Computed values

Within r²SCAN+SOC, Na2TlIrCl8 (P2/m) is found to have a valence spin splitting of 0.00 meV, a valence spin splitting coefficient α of 0.00 eV Å, a conduction spin splitting of 0.00 meV and a conduction spin splitting coefficient α of 0.00 eV Å. Within r²SCAN+SOC, monoclinic Cs6H3IBr2 (C2/m) is found to have a valence spin splitting of 0.00 meV, a valence spin splitting coefficient α of 0.00 eV Å, a conduction spin splitting of 0.00 meV and a conduction spin splitting coefficient α of 0.00 eV Å. rhombohedral LiSrSeCl (R-3m) was studied in r²SCAN+SOC, where its valence spin splitting equals 0.00 meV, its valence spin splitting coefficient α equals 0.00 eV Å, its conduction spin splitting equals 0.00 meV and its conduction spin splitting coefficient α equals 0.00 eV Å. orthorhombic Sr3GeSe4 (Pmn21) was studied in r²SCAN+SOC, where its valence spin splitting equals 0.00 meV, its valence spin splitting coefficient α equals 0.08 eV Å, its conduction spin splitting equals 0.00 meV and its conduction spin splitting coefficient α equals 0.15 eV Å. Within r²SCAN+SOC, CaPt3O6 (Cmmm) is found to have a valence spin splitting of 0.00 meV, a valence spin splitting coefficient α of 0.00 eV Å, a conduction spin splitting of 0.00 meV and a conduction spin splitting coefficient α of 0.00 eV Å. Within r²SCAN+SOC, GaZrBr5 (C2/c) is found to have a valence spin splitting of 0.00 meV, a valence spin splitting coefficient α of 0.00 eV Å, a conduction spin splitting of 0.00 meV and a conduction spin splitting coefficient α of 0.00 eV Å. triclinic TeSe3O (P1) was studied in r²SCAN+SOC, where its valence spin splitting equals 73 meV, its valence spin splitting coefficient α equals 0.35 eV Å and its conduction spin splitting equals 110 meV. Within r²SCAN+SOC, Cs2SrCaAs2 (P-4m2) is found to have a valence spin splitting of 6 meV, a valence spin splitting coefficient α of 0.06 eV Å and a conduction spin splitting of 0.00 meV. monoclinic KBe2GaF8 (C2/m) was studied in r²SCAN+SOC, where its valence spin splitting equals 0.00 meV, its valence spin splitting coefficient α equals 0.00 eV Å, its conduction spin splitting equals 0.00 meV and its conduction spin splitting coefficient α equals 0.00 eV Å. trigonal ThSnCl6 (P-31c) was studied in r²SCAN+SOC, where its valence spin splitting equals 0.00 meV, its valence spin splitting coefficient α equals 0.00 eV Å, its conduction spin splitting equals 0.00 meV and its conduction spin splitting coefficient α equals 0.00 eV Å. rhombohedral Li2Ta4O11 (R-3c) was studied in r²SCAN+SOC, where its valence spin splitting equals 0.00 meV, its valence spin splitting coefficient α equals 0.00 eV Å, its conduction spin splitting equals 0.00 meV and its conduction spin splitting coefficient α equals 0.00 eV Å. Within r²SCAN+SOC, tetragonal Cs2SiIBr5 (I4mm) is found to have a valence spin splitting of 0.00 meV, a conduction spin splitting of 0.00 meV and a conduction spin splitting coefficient α of 0.08 eV Å. Within r²SCAN+SOC, monoclinic KCd4V3O12 (Cc) is found to have a valence spin splitting of 2 meV and a conduction spin splitting of 0.00 meV. Within r²SCAN+SOC, orthorhombic Zn2OF2 (Ibam) is found to have a valence spin splitting of 0.00 meV, a valence spin splitting coefficient α of 0.00 eV Å, a conduction spin splitting of 0.00 meV and a conduction spin splitting coefficient α of 0.00 eV Å. trigonal Li2BaMg(PO4)2 (P-3) was studied in r²SCAN+SOC, where its valence spin splitting equals 0.00 meV, its valence spin splitting coefficient α equals 0.00 eV Å, its conduction spin splitting equals 0.00 meV and its conduction spin splitting coefficient α equals 0.00 eV Å. Within r²SCAN+SOC, Sr2AuAs (Fm-3m) is found to have a valence spin splitting of 0.00 meV, a valence spin splitting coefficient α of 0.00 eV Å, a conduction spin splitting of 0.00 meV and a conduction spin splitting coefficient α of 0.00 eV Å. Within r²SCAN+SOC, triclinic BaTi6O13 (P-1) is found to have a valence spin splitting of 0.00 meV, a valence spin splitting coefficient α of 0.00 eV Å, a conduction spin splitting of 0.00 meV and a conduction spin splitting coefficient α of 0.00 eV Å. Within r²SCAN+SOC, monoclinic AgB4O6F (C2) is found to have a valence spin splitting of 1 meV and a conduction spin splitting of 0.00 meV. Within r²SCAN+SOC, triclinic C28H37N3O9 (P1) is found to have a valence spin splitting of 0.00 meV and a conduction spin splitting of 0.00 meV. monoclinic CaCuSbTe3 (P21/m) was studied in r²SCAN+SOC, where its valence spin splitting equals 0.00 meV, its valence spin splitting coefficient α equals 0.00 eV Å, its conduction spin splitting equals 0.00 meV and its conduction spin splitting coefficient α equals 0.00 eV Å. triclinic C10H10Br2N2O3 (P-1) was studied in r²SCAN+SOC, where its valence spin splitting equals 0.00 meV, its valence spin splitting coefficient α equals 0.00 eV Å, its conduction spin splitting equals 0.00 meV and its conduction spin splitting coefficient α equals 0.00 eV Å. Within r²SCAN+SOC, rhombohedral Lu2CBr2 (R-3m) is found to have a valence spin splitting of 0.00 meV, a valence spin splitting coefficient α of 0.00 eV Å, a conduction spin splitting of 0.00 meV and a conduction spin splitting coefficient α of 0.00 eV Å. triclinic C24H22O12P4Rb2 (P-1) was studied in r²SCAN+SOC, where its valence spin splitting equals 0.00 meV, its valence spin splitting coefficient α equals 0.00 eV Å, its conduction spin splitting equals 0.00 meV and its conduction spin splitting coefficient α equals 0.00 eV Å. Within r²SCAN+SOC, Sr2Sb2O7 (Imma) is found to have a valence spin splitting of 0.00 meV, a valence spin splitting coefficient α of 0.00 eV Å, a conduction spin splitting of 0.00 meV and a conduction spin splitting coefficient α of 0.00 eV Å.